Task: estimate the HSE06 result for Ba₃ThPo₂O₉ in P3̄m1.
Answer: cell volume per atom 18 A^3/atom